formula & space group & system & functional & calculated bandgap [eV] \\
\hline
(010)-oriented Ag$_2$SiTe$_3$ surface & Cmc2$_1$ & 7.6 Å thick layer & HSE12s & 1.8 \\